First-principles data

Calculations on CuAl2 [I4/mcm, no. 140] (C16-type, [100] tensile loading, transverse and shear stresses relaxed) with GGA-PBEsol (remark: not checked against measurements) yield an engineering tensile strain at the peak stress of 11.2 %.
With RPBE, we obtain for TaAl3 [I4/mmm, no. 139] (D0₂₂, uniaxial tension along [100], other stresses relaxed) (remark: not checked against measurements; in r2SCAN an instability sets in before the peak) an engineering tensile strain at the peak stress of 13.8 %.
With RPBE, we obtain for CdS [F-43m, no. 216] (tensile axis ∥ [111], all other σij = 0) (remark: not checked against measurements) an engineering tensile strain at the peak stress of 12.5 %.